Simulation summary

Within a mean-field microkinetic model on optB88-vdW//rev-vdW-DF2 (worse than guessing on published processes), thermal ALD of MoSi2 on Si-terminated hexagonal MoSi2(10-11) from Mo(N(CH3)2)4, then SiH3Cl (doses: 10 Pa for 2 s then 100 Pa for 10 s, with 5 s purges) (remark: this model missed its lab check; growth from the precursor alone may be false; the model has no sink for the precursor's carbon, so any that stays limits growth; saturation is unsure, as dense layers rebuild the surface; unlimited, CVD-like growth from an endless supply of gas, off the film's composition, with solid MoC favoured) is found to have a net Mo gain per ALD cycle at a substrate temperature of 100 °C of 10 atoms/nm², a net Si gain per ALD cycle at a substrate temperature of 100 °C of 0.00 atoms/nm², a net Mo gain per ALD cycle at a substrate temperature of 200 °C of 3500 atoms/nm² and a net Si gain per ALD cycle at a substrate temperature of 200 °C of 0.74 atoms/nm².
Within a mean-field microkinetic model on r2SCAN+rVV10//rev-vdW-DF2 (worse than guessing on published processes), Mo5Si3 thermal ALD with alternating Mo(C6H6)2 and SiH3Cl pulses, Mo(C6H6)2 first, on Si-terminated Mo5Si3(110) (doses: 10 Pa for 2 s then 100 Pa for 10 s, with 5 s purges) (remark: this model missed its lab check; the model has no sink for the precursor's carbon, so any that stays limits growth; no growth of Mo5Si3, with solid C favoured; that may be false, as this functional puts deposition too far uphill; the lack of growth may be false, as a ligand can't leave in the model) is found to have a net Mo gain per ALD cycle at a substrate temperature of 200 °C of 0.00 atoms/nm², a net Si gain per ALD cycle at a substrate temperature of 200 °C of 0.00 atoms/nm², a net Mo gain per ALD cycle at a substrate temperature of 300 °C of 0.00 atoms/nm² and a net Si gain per ALD cycle at a substrate temperature of 300 °C of 0.026 atoms/nm².
Within a mean-field microkinetic model on optB88-vdW//rev-vdW-DF2 (worse than guessing on published processes), thermal ALD of molybdenum on Mo(110) with Mo(CO)6 as the precursor, followed by NH3 and then H2 (doses: 10 Pa for 2 s then 100 Pa for 10 s then 100 Pa for 10 s, with 5 s purges) (remark: this model missed its lab check; the model has no sink for the precursor's carbon, so any that stays limits growth; saturation is unsure, as dense layers rebuild the surface; unlimited, CVD-like growth from an endless supply of gas, with solid Mo2N favoured; not yet steady) is found to have a net Mo gain per ALD cycle at a substrate temperature of 400 °C of 110 atoms/nm².